First-principles data

crystal	system	method	out-of-plane translational kinetic energy of the AlF group at time 161.05 fs [eV]
initially bare Al(100), then modified (added F: 0.8 per nm²)	recoil ejection of AlF from the surface, kick along the outward normal to the group AlF as a whole with ligands that it shared with its neighbours, which has 8 Al-Al and 1 F-Al bonds to the surface and whose Al lies 1.16 Å below the highest atom, 1.27 nm² cell at 0 K, one trajectory after a recoil of 3.124 eV	r2SCAN molecular dynamics	0.28